First-principles data

Cd4HgTe5 in Imm2 (+1.5% uniaxial strain along [100]) was studied in r2SCAN, where its mean electron mass equals 0.06 electron masses.